DFT results

Calculations on tin at the lead position in Pb2ZrTiO6 (R3m, rhombohedral) (lattice site of multiplicity 3 and Wyckoff letter a, bonded to 9 O, bond lengths averaging 2.77 Å) with r²SCAN yield a distance from the Sn atom to its nearest neighbour, O (charge +2) of 2.04 Å, a displacement of the Sn atom from the lattice site (charge +2) of 0.54 Å, a distance from the Sn atom to its nearest neighbour, O (charge 0) of 2.22 Å and a displacement of the Sn atom from the lattice site (charge 0) of 0.24 Å. Calculations on tin at the zirconium position in zircon (ZrSiO4) with DD-RSH-CAM (remark: this charge state isn't settled) yield a distance from the Sn atom to its nearest neighbour, O (charge +2) of 2.01 Å, a displacement of the Sn atom from the lattice site (charge +2) of 0.29 Å, a distance from the Sn atom to its nearest neighbour, O (charge +1) of 2.06 Å, a displacement of the Sn atom from the lattice site (charge +1) of 0.15 Å, a distance from the Sn atom to its nearest neighbour, O (charge 0) of 2.11 Å and a displacement of the Sn atom from the lattice site (charge 0) of 0.00 Å. With DD-RSH-CAM, we obtain for tin at the titanium position in anatase TiO2 a distance from the Sn atom to its nearest neighbour, O (charge +2) of 1.97 Å, a displacement of the Sn atom from the lattice site (charge +2) of 0.13 Å, a distance from the Sn atom to its nearest neighbour, O (charge +1) of 2.00 Å, a displacement of the Sn atom from the lattice site (charge +1) of 0.01 Å, a distance from the Sn atom to its nearest neighbour, O (charge 0) of 2.02 Å and a displacement of the Sn atom from the lattice site (charge 0) of 0.00 Å. Calculations on tin at the hafnium position in monoclinic HfO2 with HSE06 (remark: this charge state isn't settled) yield a distance from the Sn atom to its nearest neighbour, O (charge +2) of 2.02 Å, a displacement of the Sn atom from the lattice site (charge +2) of 0.22 Å, a distance from the Sn atom to its nearest neighbour, O (charge 0) of 2.03 Å, a displacement of the Sn atom from the lattice site (charge 0) of 0.05 Å, a distance from the Sn atom to its nearest neighbour, O (charge -2) of 2.13 Å and a displacement of the Sn atom from the lattice site (charge -2) of 0.13 Å. With r²SCAN, we obtain for Sn on Bi's site in Aurivillius-phase SrBi2Ta2O9 (Cmc21) a distance from the Sn atom to its nearest neighbour, O (charge +1) of 2.04 Å and a displacement of the Sn atom from the lattice site (charge +1) of 0.32 Å. With r²SCAN, we obtain for Sn on Pb's site in PbZrO3 (Pbam) (on the 4g site with 4 O neighbours at a mean 2.50 Å) a distance from the Sn atom to its nearest neighbour, O (charge +2) of 1.98 Å, a displacement of the Sn atom from the lattice site (charge +2) of 0.55 Å, a distance from the Sn atom to its nearest neighbour, O (charge 0) of 2.20 Å, a displacement of the Sn atom from the lattice site (charge 0) of 0.23 Å, a distance from the Sn atom to its nearest neighbour, O (charge -2) of 2.20 Å and a displacement of the Sn atom from the lattice site (charge -2) of 0.28 Å. With r²SCAN, we obtain for tin at the zinc position in ZnInGaO4 (R3m, rhombohedral) a distance from the Sn atom to its nearest neighbour, O (charge +2) of 1.98 Å and a displacement of the Sn atom from the lattice site (charge +2) of 0.08 Å. Calculations on tin at the gallium position in alpha-Ga2O3 (R-3c, rhombohedral) with HSE06 yield a distance from the Sn atom to its nearest neighbour, O (charge +1) of 1.99 Å and a displacement of the Sn atom from the lattice site (charge +1) of 0.02 Å. Calculations on tin at the zirconium position in ferroelectric orthorhombic ZrO2 with HSE06 (remark: this charge state isn't settled) yield a distance from the Sn atom to its nearest neighbour, O (charge +2) of 1.97 Å, a displacement of the Sn atom from the lattice site (charge +2) of 0.33 Å, a distance from the Sn atom to its nearest neighbour, O (charge 0) of 2.02 Å, a displacement of the Sn atom from the lattice site (charge 0) of 0.08 Å, a distance from the Sn atom to its nearest neighbour, O (charge -2) of 2.19 Å and a displacement of the Sn atom from the lattice site (charge -2) of 0.15 Å. With HSE06, we obtain for tin at the lanthanum position in hexagonal La2O3 a distance from the Sn atom to its nearest neighbour, O (charge +1) of 2.11 Å, a displacement of the Sn atom from the lattice site (charge +1) of 0.24 Å, a distance from the Sn atom to its nearest neighbour, O (charge -1) of 2.18 Å and a displacement of the Sn atom from the lattice site (charge -1) of 0.15 Å.